First-principles data

Formula	Symmetry	Case	Method	Electron band mass [m₀]
PbCdS$_2$	P3m1	2 GPa	r²SCAN	0.41